DFT results

Rb2CaZnAs2 (space group Ibam); r2SCAN+rVV10; V/N: 29.7 Å^3/atom
Sc2InS (space group R3m); r2SCAN; V/N: 21.0 Å^3/atom
Rb2SbO(OH)5 (space group P-1); r2SCAN; V/N: 11.9 Å^3/atom
LaRu2SbN (space group Cmcm); r2SCAN; V/N: 18.0 Å^3/atom
Tl2Mn2SnS6 (space group C2/m); r2SCAN; V/N: 23.4 Å^3/atom
RaPb3F8 (space group I4/mmm); r2SCAN; V/N: 18.3 Å^3/atom
Rb2AuSbS4 (space group Pbcm); r2SCAN+rVV10; V/N: 30.1 Å^3/atom
Sr2V(BO3)2 (space group R-3m); r2SCAN+U; V/N: 11.7 Å^3/atom
Ni8Al2Sb (space group C2/m); r2SCAN; V/N: 11.7 Å^3/atom
Sc4Mg3Pd (space group P4/mmm); r2SCAN; V/N: 21.8 Å^3/atom
Y3Ni7Pd2 (space group R-3m); r2SCAN; V/N: 15.0 Å^3/atom
Sr2CeI6 (space group C2/m); r2SCAN+rVV10; V/N: 44.0 Å^3/atom